Formula  System  Method  Smallest-magnitude principal value of the ¹⁷O hyperfine tensor [MHz]  Intermediate-magnitude principal value of the ¹⁷O hyperfine tensor [MHz]  Oxygen-17 hyperfine interaction tensor eigenvalue farthest from zero [MHz]  Core spin-polarisation contribution to A$_{iso}$(¹⁷O) [MHz]
monoclinic HfO$_{2}$  La-vacancy pair (La$_{Hf}$–v$_{O}$), charge 0, spin 1/2, on the O site with 3 Hf at a mean 2.08 Å, about C1 symmetry, nucleus: O with 3 Hf at 2.08 to 2.13 Å and 1 La at 3.13 Å, 2.13 Å from the atom with the most spin  HSE06  -5.70  -5.86  -12.2  1.38